With r²SCAN+SOC, we obtain for tetragonal Cs2F6FrSc [I4/m, tetragonal] (remark: doubtful: the cell and its end members may not have kept one structure) an energy of mixing from Fr3ScF6 and Cs3ScF6 in the I4/m structure of 8.102 meV/atom.

With PET-MAD-S 1.6 (machine-learned potential), we obtain for tetragonal CsF6Fr2Sc [I4/m, tetragonal] (remark: doubtful: the cell and its end members may not have kept one structure) an energy of mixing from Fr3ScF6 and Cs3ScF6 in the I4/m structure of -46.63 meV/atom.